DFT results

| compound | space group | system | method | remark | result |
|---|---|---|---|---|---|
| B2Zr | P6/mmm | hydrogen interstitial migration, tunneling neglected, fastest direction, which lies in the (001) plane, at 1 bar H2, assuming a dilute solution and no compound formation | r2SCAN+rVV10 + harmonic transition-state theory on rescaled r2SCAN geometries and vibrations | not checked against measurements | log10 of the permeability in atoms/(m s) (100 °C) -7.7; log10 of the permeability in atoms/(m s) (400 °C) 4.2; log10 of the permeability in atoms/(m s) (800 °C) 9.6 |
| butanal adsorbed on Si(100)-(2×1), with one OH and one H on each dimer, and every OH on the same side of the row | - | undissociated, 0.85 molecules/nm² | r2SCAN+rVV10 | at best metastable, as a reacted form is lower in r2SCAN+rVV10 | shortest hydrogen bond (O-H···O, from the surface's H to the acceptor) 1.73 Å; largest change in C-O bond length on adsorption 0.010 Å |
| beta-N4Si3 | - | antimony incorporated on the nitrogen sublattice (Sb_N), charge -3, spin 1/2, on the N site with 3 Si at a mean 1.74 Å, about C1 symmetry, nucleus: N with 3 Si at 1.71 to 1.78 Å, 4.25 Å from the atom with the most spin | HSE06 | this charge is never the stable one | isotropic ¹⁴N hyperfine coupling a 14.5 MHz; axial ¹⁴N hyperfine coupling b (A∥ = a + 2b) 1.85 MHz; quadrupole coupling eQVzz/h of ¹⁴N -2.22 MHz; field-gradient asymmetry η 0.14; net spin on the atom (in its Voronoi cell) 0.042 electrons; net s spin on the atom (in its PAW sphere) 0.005 electrons |
| wurtzite OZn | P63mc | complex formed by nitrogen incorporated on the oxygen sublattice and nitrogen incorporated on the oxygen sublattice (N_O–N_O), charge +1, spin 1/2, about C1 symmetry, nucleus: N with 1 N at 1.18 Å and 2 Zn at 2.10 to 2.16 Å, part of the defect and with the most spin | PBEsol on HSE06 geometries | this charge is never the stable one | isotropic ¹⁴N hyperfine coupling a 4.55 MHz; axial ¹⁴N hyperfine coupling b (A∥ = a + 2b) 20.1 MHz; quadrupole coupling eQVzz/h of ¹⁴N 4.28 MHz; net spin on the atom (in its Voronoi cell) 0.363 electrons |
| α-quartz O2Si | P3221 | complex formed by aluminum incorporated on the silicon sublattice and carbon incorporated on the silicon sublattice (Al_Si–C_Si), charge 0, spin 1/2, about C1 symmetry, nucleus: O with 2 Si at 1.61 to 1.62 Å, 2.53 Å from the atom with the most spin | HSE06 | - | net p spin on the atom (in its PAW sphere) 0.037 electrons |
| amorphous InGaZnO4 (a-InGaZnO4) | - | O atom (bonded to 2 In, 1 Ga and 1 Zn; 3.42 Å from the defect) at an O vacancy holding one H (charge -1; as H on metal; the missing O was bonded to 1 In, 1 Ga and 1 Zn; nearest metals In at 1.8 Å, Zn at 1.9 Å, Ga at 2.1 Å, In at 2.7 Å and In at 3.5 Å) | HSE06 on r2SCAN geometries | such values missed their lab check; a learned potential made the glass; it may ionize in a larger cell; metals trap two of the electrons, and in HSE06 such forms are almost never as stable as charge +1 | quadrupole coupling C_Q of ¹⁷O 2.95 MHz |
| ligand-dissociation step Ru(cyclo[CCH2CH2CHCHCH2CH2CH])(CO)3* ⟶ Ru(CO)3* + cyclo[CCH2CH2CHCHCH2CH2CH]* at the Ru(0001) surface | - | - | RPBE//rev-vdW-DF2 | this method puts whole depositions too far uphill; a ligand is bound by another atom than usual | reaction energy (each species adsorbed separately) -0.45 eV |
| N vacancy with added 2 F near the interface of Si3N4 on Si(001) | - | 0.1 Å from interface 1 on the Si side | TASK | one site in one model; shallow levels aren't counted | stable charge with the Fermi level at the VBM of Si 1 e; stable charge with the Fermi level at the CBM of Si 0.00 e |
| dissociative ionization of gaseous GeCl(OH)2 by electron impact to give GeCl(OH) + OH⁺ + 2 e⁻ | - | - | B2GP-PLYP-D3(BJ)//ωB97X-D3(BJ) | not checked against measurements | thermochemical threshold energy at 0 K 15.02 eV |
| wurtzite GaN with Dy on 33.3% of the cation sites | - | stress-free, one quasi-random Ga32Dy16N48 cell | HSE06 | not checked against measurements | lattice constant a 3.405 Å; lattice constant c 5.329 Å |
| the reaction Al(CH3)2F* → Al(CH3)2* + F* on Mo(321) | - | - | RPBE//rev-vdW-DF2 | - | activation barrier from the adsorbed reactant 0.02 eV; energy of the transition state relative to the gas-phase reactant -1.28 eV |
| HfNiP | Pnma | r2SCAN-relaxed structure, b < a < c | HSE06 | - | ballistic conductance per area (across the (111) plane) 0.319 ×10¹⁵ S/m² |
| [In(C2H8N2)(H2O)4]³⁺(aq) | - | octahedral, singlet, ligand bound by 2 amine N; ligand, in any protonation state: ethylenediamine | B3LYP-D4/C-PCM with no outer waters | - | O-H bond length of the most positive H 0.974 Å; zero-point energy 563.2 kJ/mol; coordination number of In 6 |
| baddeleyite-type HfO2 | - | hafnium vacancy (V_Hf), μ_tot(q = -3) = 1 μB, μ_tot(q = -4) = 0 μB | r²SCAN | one charge is never the lowest (negative U); from an extrapolated curve; such barriers missed their lab check, and real ones can be far lower | Marcus capture barrier (electron capture at charge -3) 1.10 eV |
| C in place of one Ni atom 0.7 Å below the Si-terminated NiSi2(111) surface | - | C relaxes off the site | r2SCAN+rVV10 on rescaled rev-vdW-DF2 geometries | the same calculation in rev-vdW-DF2 missed its lab check on pure metals | substitution energy (C taken from gaseous CH4 minus 2 H2, Ni returned to ferromagnetic solid Ni) 5.46 eV |
| gaseous MoOCl2I | - | - | ωB97M-V//ωB97X-D3(BJ) | - | ground-state spin multiplicity 2 |
| gas-phase abstraction Ru(CH2CHCHCH2)(PhEt) + CH3 → Ru(cyclo[C(CH2CH2)CHCHCHCHCH])(CH2CHCHCH2) + CH4 | - | PhEt: ethylbenzene | ωB97M-V//ωB97X-D3(BJ) | this method missed its lab check on activation energies | activation enthalpy at 298 K (from separated reactants, doublet path) 54.5 kJ/mol |
| AlN (10-10) surface, bare before adsorption, with 2.2 × 10¹⁴ F atoms/cm² adsorbed | - | reaction 1/2 F2(g) → F(surface), 0.93 nm² surface cell | RPBE//r2SCAN+rVV10 | not checked against measurements | mean reaction energy (from zero up to this coverage) -3.53 eV |
| tetragonal polymorph of Hf0.5Zr0.5O2 (P42/nmc) with 3.12% of its cation sites taken by Ga and 3.12% by Ta | - | zero external stress, random alloy modelled by one Hf15Zr15GaTaO64 SQS | PBEsol | not checked against measurements | mean optical permittivity 5.37 |
| the aqueous cleavage of the Si-O bond of SiF2-O in the ring SiF2O(SiH2O)2 (a cluster model of strained SiO2) by acid hydrolysis with H3O⁺ | - | 3 further explicit waters, etchant at 1 mol/L, an alternative to the lowest path found, associative path | r2SCAN-D4/SMD//B3LYP-D4 | this method missed its lab check; probably too high, as the hydronium must stay beside the bond | Gibbs energy barrier at 25 °C (largest rise from the reactants or any minimum reached first) 75.4 kJ/mol |
| Se-substitutional C in freestanding ML 1T-ZrSe2 | - | - | r2SCAN+rVV10 + spin-orbit coupling | a shallow level, mostly set by the cell's size; depends on the cell's size; one charge is never the lowest in HSE06 (negative U); such values missed their lab check | transition level above valence band (-1/-2) 0.40 eV; transition level below conduction band (-1/-2) 0.29 eV; transition level relative to the vacuum level (-1/-2) -5.44 eV |
| chlorinated α-Al2O3(0001), with 5.1 terminal Cl and 5.1 bridging OH per nm² | - | etch step *AlCl + HCl(g) → *AlCl-Cl + H (on 1 Cl) (HCl splitting its H-Cl bond), 1.37 nm² cell | r2SCAN+rVV10 | not checked against measurements; other bonds change too; the product isn't quite the equation's | reaction energy (from the separated reactants to the product) -0.20 eV |
| the gas-phase dissociative ionization e⁻ + NHF2 → NF2 + H⁺ + 2 e⁻ | - | - | ωB97M-V//ωB97X-D3(BJ) | not checked against measurements | thermochemical threshold energy at 0 K 16.55 eV |
| F on O's site in amorphous In-Ga-Zn oxide (In:Ga:Zn = 1:1:4) | - | at an O site originally bonded to Ga at 1.84 Å, Zn at 1.99 Å, In at 2.18 Å, Zn at 2.25 Å, Fermi level at the conduction band minimum, against ½F2 and ½O2 | HSE06 | a learned potential made the glass; not checked against measurements; one site in one model | formation energy (charge +1) -0.51 eV |